{"compound": "Si(100)-(2×1):H with one H per dimer atom", "system": "reaction Si-H* + Hf(MeCp)2Me(OMe) → Si-Hf(MeCp)2(OMe)* + CH4 (Hf(MeCp)2Me(OMe) = methoxo(methyl)bis(methylcyclopentadienyl)hafnium), 1.18 nm² cell", "method": "r2SCAN+rVV10", "remark": "this method missed its lab check on barriers", "reaction barrier from the adsorbed state [eV]": 1.37, "apparent barrier (transition state vs. separated reactants) [eV]": 0.69}
{"compound": "(2×4) mixed-dimer phase of the bare InP(001) surface", "system": "reaction PH2C(CH3)3(g) → PHC(CH3)3* + H* (dissociative adsorption; PHC(CH3)3 goes to the In atom and H to the P atom) at the two atoms of one dimer (bare In and bare P), 2.77 nm² cell", "method": "r2SCAN+rVV10", "remark": "this method missed its lab check on barriers", "energy barrier measured from the adsorbed state [eV]": 1.12, "apparent activation energy (TS relative to the separated reactants) [eV]": 0.09, "reverse activation barrier Ea(rev) [eV]": 0.96}